DFT results

| compound | space group | functional | hole effective mass in the ab plane [m_e] |
|---|---|---|---|
| Ca2SF2 | P-3m1 | DFT (r2SCAN) | 1.3 |